First-principles data

Formula & System & Method & Shortest W–Ti distance [Å] \\
\hline
single W-for-Ti substitution 0.6 Å deep in the Si/Ti-terminated C54-TiSi₂(131) slab & axes a < b < c & rev-vdW-DF2 & 3.11 \\